V_O–H complex near the a-Al2O3/bixbyite In2O3(001) interface, 7.3 Å into the bixbyite In2O3 from interface 1 | HISS (remark: one site in one model; the passivant doesn't stay bonded at the defect; its depth differs with its charge; the same calculation in HSE06 missed its lab check) | +3/+1 thermodynamic transition level with respect to the VBM of bixbyite In2O3: 2.95 eV